rev-vdW-DF2//r2SCAN+rVV10 run on clean TiN(100), tricarbonyl(2,3-dimethylbutadiene)ruthenium adsorbed on a full inhibitor layer of butanal (bound by butanal → C4H7O* + ½ H2; 5.6 per nm²), surface cell area 1.78 nm² (remark: not checked against measurements) finished: adsorption energy of the intact molecule, negative when bound = -0.57 eV
rev-vdW-DF2//r2SCAN+rVV10 run on clean Ru(0001), tetrakis(dimethylamido)hafnium adsorbed on a full inhibitor layer of trimethylamine (bound by NMe3 → C3H8N* + ½ H2; 3.2 per nm²), surface cell area 1.57 nm² (remark: not checked against measurements) finished: adsorption energy of the intact molecule, negative when bound = -0.68 eV
RPBE//r2SCAN+rVV10 run on clean W(110), dichlorodimethylsilane adsorbed, surface cell area 1.13 nm² (remark: not checked against measurements) finished: adsorption energy of the intact molecule, negative when bound = 0.39 eV
optB88-vdW//r2SCAN+rVV10 run on clean Cu(111), methoxo(methyl)bis(methylcyclopentadienyl)hafnium adsorbed on a full inhibitor layer of butanethiol (bound by BuSH → C4H9S* + ½ H2; 6.1 per nm²), surface cell area 1.48 nm² (remark: not checked against measurements) finished: adsorption energy of the intact molecule, negative when bound = -0.78 eV
ωB97M-V//r2SCAN+rVV10 run on amorphous Si3N4 surface with 4.3 NH2 nm⁻² and 4.3 NH nm⁻², bis(ethylcyclopentadienyl)ruthenium adsorbed on a full inhibitor layer of HCOOH (bound by HCOOH + NH2* → CHO2* + NH3; 4.3 per nm²), less one molecule per cell,, surface cell area 1.16 nm² (remark: not checked against measurements; crowded by its periodic images; one patch of a glass that a learned potential made; the slab has a lower form) finished: adsorption energy of the intact molecule, negative when bound = -1.15 eV
ωB97M-V//r2SCAN+rVV10 run on amorphous Al2O3 with 7.2 OH per nm², 2,2,6,6-tetramethyl-3,5-heptanedione (enol) adsorbed, 2.22 nm² cell (remark: not checked against measurements; one patch of a glass that a learned potential made; the slab has a lower form) finished: adsorption energy of the intact molecule, negative when bound = -1.59 eV
rev-vdW-DF2//r2SCAN+rVV10 run on clean Pt(111), trichloro(cyclopentadienyl)hafnium adsorbed, surface cell area 1.07 nm² (remark: this method missed its lab check on desorption; its electronic state is in doubt) finished: adsorption energy of the intact molecule, negative when bound = -1.48 eV
optB88-vdW//r2SCAN+rVV10 run on hydroxylated (-111) surface of monoclinic ZrO2, with 4.5 bridging OH groups per nm², H2 adsorbed on a full inhibitor layer of aniline (bound by aniline + OH* → C6H6N* + H2O; 2.3 per nm²), surface cell area 1.33 nm² (remark: r2SCAN+rVV10 missed its lab check on layers' densities and losses) finished: adsorption energy of the intact molecule, negative when bound = -0.11 eV